First-principles data

Q: What does PBEsol ΔSCF on r²SCAN+rVV10 geometries give for a surface Mo atom (bonded to 2 O and 10 Mo, and to O of the adsorbate; 1.1 Å below the adsorbate-free surface's top heavy atom) beside reacted N2O (split into N2 (on Mo) and O (on Mo)) on O(2×1)/Mo(110) with threefold-hollow adsorption at θ_O = 0.5 (surface coverage 0.89 nm⁻²) (remark: other products may be lower)?
A: The Mo 3d5/2 core-level binding energy relative to E<sub>F</sub> (calibrated against one experimental peak) is 228.55 eV and the XPS chemical shift of Mo 3d5/2 from the substrate component is 0.65 eV.